Simulation summary

r2SCAN+rVV10 gives hafnium selenide (HfSe₃) (P2₁/m) (biaxially strained by -0.5% in the (001) plane) a calculated Eg (direct) of 0.761 eV. LDA gives SnGeP₂ (I4̄2d) a V/N of 21.2 Å3/atom. r2SCAN+D3(BJ) predicts that YVS4 (P-1) has a calculated Eg (direct) of 1.669 eV. LDA predicts that intermetallic Ni₅Al₃ (Im3̄m) has a V/N of 11.0 Å3/atom. MACE-MPA-0 (machine-learned potential) gives In₂GeS (I4̄2d) a formation energy per atom of -0.22 eV/atom. r2SCAN gives intermetallic CoAuSn₄ (P4/mmm) a V/N of 22.1 Å3/atom. MGGAC predicts that Cd₂Al₂S₂Se₃ (P3̄m1) has a harmonic average of the effective mass of holes over crystal directions of 0.572 m_e. r2SCAN predicts that Cd₂As₂O₇ (C2/c) has an effective mass of electrons of 0.30 m_e. HSE03 gives intermetallic TaMo₅ (P2/m) a V/N of 15.8 Å3/atom. HSE06 gives Cd₂HgS₂Se (P1) a V/N of 23.9 Å3/atom. PET-OMAD-S (machine-learned potential) predicts that WSe3 (Pm-3m) (remark: without LO-TO splitting) has a highest Γ-point phonon frequency of 250 cm-1. r2SCAN+rVV10 gives Co₄S₃OCl₄ (P3m1) an effective mass of electrons of 1.79 m_e.